DFT results

the reaction RuH2(PF3)4(g) + O3(g) → Ru(s) + 4 PF3(g) + O2(g) + H2O(g) | optB88-vdW//rev-vdW-DF2 (remark: this method missed its lab check, putting depositions too far uphill) | electronic energy change of the reaction, ΔE -1.65 eV | thermodynamic driving force as ΔG of reaction at 200 °C, each gas at 1 bar -4.73 eV | thermodynamic driving force as ΔG of reaction at 300 °C, each gas at 1 bar -5.35 eV | thermodynamic driving force as ΔG of reaction at 400 °C, each gas at 1 bar -5.96 eV
the reaction MoH2(EtCp)2(g) + 2 (CH3)3CNH2(g) → Mo(s) + 2 CH3CN(g) + 9 C2H4(g) | RPBE//rev-vdW-DF2 (remark: this method missed its lab check, putting depositions too far uphill) | electronic energy change of the reaction, ΔE 6.02 eV | thermodynamic driving force as ΔG of reaction at 200 °C, each gas at 1 bar -1.15 eV | thermodynamic driving force as ΔG of reaction at 300 °C, each gas at 1 bar -2.50 eV | thermodynamic driving force as ΔG of reaction at 400 °C, each gas at 1 bar -3.83 eV
reaction Rh(hfac)(CO)2(g) + 1/2 SiH4(g) → Rh(s) + 1/2 SiH3OC(CF3)(CHC(CF3)(O))(g) + 1/2 Hhfac(g) + 2 CO(g), Hhfac: hexafluoroacetylacetone (enol), hfac: hexafluoroacetylacetonate | RPBE//rev-vdW-DF2 (remark: this method missed its lab check, putting depositions too far uphill) | electronic energy change of the reaction, ΔE 1.22 eV | thermodynamic driving force as ΔG of reaction at 200 °C, each gas at 1 bar 0.05 eV | thermodynamic driving force as ΔG of reaction at 300 °C, each gas at 1 bar -0.19 eV | thermodynamic driving force as ΔG of reaction at 400 °C, each gas at 1 bar -0.41 eV